compound & symmetry & case & functional & remark & DOS near E$_{F}$ (about ±0.2 eV) [states/eV per atom] \\
\hline
tetragonal YPt$_{3}$P (yttrium platinum phosphide) & I4mm & (100)-oriented surface, 5.9 Å thin film & MS1 & - & 0.556 \\
tetragonal intermetallic FeCu$_{8}$ & I4/mmm & (001)-oriented surface, 3.5 Å thin film & HSE06 & not the ground state; doubtful & 0.311 \\